Simulation summary

rhombohedral perovskite LaGaO3 by r2SCAN meta-GGA => high-frequency relative permittivity 4.65, minimum optical phonon frequency at q = 0 37 1/cm, maximum zone-center phonon frequency with LO-TO splitting 719 1/cm
ZnV2O6 in Pm by r2SCAN meta-GGA => high-frequency relative permittivity 4.24, minimum optical vibrational frequency 107 1/cm, maximum zone-center phonon frequency with LO-TO splitting 1083 1/cm, maximum refractive index n over all polarization directions 2.18, maximum principal value of the vanadium Born effective charge tensor 6.04 e
ZrTi2S6 in #148 by r2SCAN meta-GGA => high-frequency relative permittivity 12.22
Li2TaSbO6 in #2 by r2SCAN meta-GGA => high-frequency relative permittivity 3.53, minimum optical phonon frequency at q = 0 39 1/cm, maximum zone-center phonon frequency with LO-TO splitting 778 1/cm, frequency of the softest polar mode 224 1/cm, Δn(0) 1.87
natrolite (Na2Al2Si3O10·2H2O) by r2SCAN meta-GGA => high-frequency relative permittivity 2.20, minimum optical phonon frequency at q = 0 54 1/cm, maximum zone-center phonon frequency with LO-TO splitting 3705 1/cm, mean polar phonon frequency 249 1/cm
NaBa4Bi3O12 in Im-3m by r2SCAN meta-GGA => high-frequency relative permittivity 4.65, minimum optical phonon frequency at q = 0 -79 1/cm, maximum zone-center phonon frequency with LO-TO splitting 681 1/cm
Rb2NaLu3F12 in #11 by r2SCAN meta-GGA => high-frequency relative permittivity 2.01, minimum optical phonon frequency at q = 0 -18 1/cm, maximum zone-center phonon frequency with LO-TO splitting 550 1/cm
Pb2ScF7 in #71 by r2SCAN meta-GGA => high-frequency relative permittivity 3.38, minimum optical vibrational frequency 29 1/cm, maximum phonon frequency ω_max 462 1/cm
LiBaP in #194 by r2SCAN meta-GGA => high-frequency relative permittivity 7.46
CsPbI3 in #63 by r2SCAN meta-GGA => high-frequency relative permittivity 4.74
K4Po3 in #186 by r2SCAN meta-GGA => high-frequency relative permittivity 5.10
ReAsO6 in #148 by r2SCAN meta-GGA => high-frequency relative permittivity 7.14, minimum optical vibrational frequency 179 1/cm, maximum zone-center phonon frequency with LO-TO splitting 982 1/cm, Reststrahlen band width (Re ε < 0) within 770–1250 cm⁻¹ 127 1/cm